formula, space group, case, observed, method, remark, result
TmPd2Sn, Fm-3m, (111) surface, -, r2SCAN+rVV10, -, surface energy γ 1.60 J/m^2
tetragonal LaFe9Si4, "I4/mcm, tetragonal", (103)-oriented surface, -, r²SCAN, -, surface energy γ 1.95 J/m^2
cubic Cs2SiH6, "Fm-3m, cubic", -, -, "the RPA on a reaction (on r2SCAN's orbitals, with some energies from r2SCAN)", with the correction of another form of a product, average E_des for full H2 desorption at the RPA level 0.72 eV per molecule
RbNaPbO3, C2/c, (110) surface, -, r²SCAN, -, ionization energy 4.53 eV
rhombohedral Mn3Pd5Sn2, "R-3m, rhombohedral", (0001)-oriented surface, -, r²SCAN, -, work function φ 3.89 eV
LaB3O6, C2/c, -, -, derived from the RPA on formation and cohesion (on r2SCAN's orbitals), -, ΔE_f per O atom (RPA) -4.99 eV
triclinic C16H12N2ClF, "P-1, triclinic", -, -, G0W0 from r2SCAN, -, computed difference between the direct and fundamental G0W0 band gaps without excitonic effects 0.00 eV
monoclinic AgZnInTe3, "Cm, monoclinic", -, -, r²SCAN, -, ΔH_f -0.42 eV per atom
MnGa2, P4/mmm, -, -, r²SCAN, -, ΔH_f -0.16 eV per atom
Ba2VO4, P21/c, -, -, "r2SCAN+DMFT on the frontier bands at 600 K, paramagnetic", -, frontier-band DMFT gap in the paramagnetic phase 2.34 eV; persistent local magnetic moment (frontier-band DMFT) 1 μB
tetragonal ZnAl2GeN4, "I-42m, tetragonal", -, -, DD-RSH-CAM with spin-orbit coupling, -, "computed bandgap difference (lowest direct − fundamental, DD-RSH-CAM) 0.00 eV"
orthorhombic TbFeO3, "Pnma, orthorhombic", -, -, r2SCAN+U, 4f moments left out, net spin moment 0.00 μB/atom
orthorhombic LiAlSe2, "Pna21, orthorhombic", -, -, r2SCAN+rVV10, -, ΔH_f -1.25 eV per atom
orthorhombic Sr3CdS4, "Pmmm, orthorhombic", -, -, r²SCAN, -, ΔH_f -1.98 eV per atom
orthorhombic SrZnSnSe4, "Ama2, orthorhombic", -, SrZnSnSe4 (orthorhombic): band gap = 2.14 eV, HSE06, -, computed band gap E_g 2.69 eV
Zn5O2(AsO4)2, P-1, -, -, r2SCAN+U+rVV10, -, net spin moment 0.00 μB/atom